First-principles data

## a free-standing (-111) film of 6 cation layers cut from monoclinic (P21/c) ZrO2, bare, doped with 2 Lu for Zr and 1 O vacancy per 44 Å² cell, dopants in the second cation layer
PBEsol on r2SCAN+rVV10 geometries results
remark: the same calculation in r2SCAN+rVV10 missed its lab check; includes a move of the O vacancy to the surface
segregation energy of Lu from the film's middle, negative if favorable: -0.509 eV per Lu

## free-standing (001) slab of monoclinic (P21/c) HfO2 with 6 cation layers, 2x1 cell, bare film, Lu-doped at 2 Hf sites with 1 O vacancy, cell area 53 Å², dopants in the 2nd cation layer
r2SCAN+rVV10 results
remark: this method missed its lab check; includes a move of the O vacancy to the surface
segregation energy of Lu from the film's middle, negative if favorable: -0.500 eV per Lu

## free-standing (-111) slab of monoclinic (P21/c) Hf0.5Zr0.5O2 with 6 cation layers, Hf/Zr alternating planes, non-passivated, 2 Lu_Hf and 1 V_O in each 44 Å² cell, dopants placed in the outermost cation layer
PBEsol on r2SCAN+rVV10 geometries results
remark: the same calculation in r2SCAN+rVV10 missed its lab check
segregation energy of Lu from the film's middle, negative if favorable: -0.791 eV per Lu